We ran r2SCAN meta-GGA on NbSi2 (space group P6222) (C40 structure) and found that its Bader charge of Nb (on the site beside 10 Si) is 0.87 e and its Bader charge of Si (on the site beside 5 Si and 5 Nb) is -0.44 e.

When cleavage through a sheet of Nb on Rh sites in the (111) plane of Rh (space group Fm-3m) (4.0 Nb per nm² or 1 per 4 primitive cells of the plane, neutral cell, cut between atomic planes 2.19 Å apart, with Nb on the relaxed surface after cleaving) is calculated with r2SCAN meta-GGA (remark: r2SCAN probably overstates the clean faces' magnetism), the Bader charge of Nb is 1.35 e, the shortest Nb-Rh distance is 2.646 Å and the height of Nb above the outermost host atom is -0.01 Å.

When Nb substituting for Ti in hexagonal Ti<sub>2</sub>AlN (space group P6<sub>3</sub>/mmc) is calculated with r2SCAN meta-GGA, the Bader charge of Nb is 0.75 e, the magnetic moment of Nb is 0 μB, the relaxation volume is 2.0 Å³, the shortest Nb-N distance is 2.16 Å and the shortest Nb-Al distance is 2.80 Å.

We ran r²SCAN+rVV10 on a lone Nb atom on free-standing graphene with a N–O alternately co-doped double vacancy (4 rim atoms substituted) (at the relaxed adatom position) and found that its Bader charge of Nb is 1.41 e, its shortest Nb-N distance is 2.08 Å and its shortest Nb-O distance is 2.14 Å.

When one Nb atom on free-standing monolayer 1H-MoSe2 with O in place of one Se of the upper face (where it lands from above) is calculated with r²SCAN+rVV10, the Bader charge of Nb is 1.21 e, the Hirshfeld moment of Nb is 1.71 μB, the net spin moment is 3 μB, the shortest Nb-O distance is 2.05 Å, the shortest Nb-Se distance is 2.42 Å and the shortest Nb-Mo distance is 2.69 Å.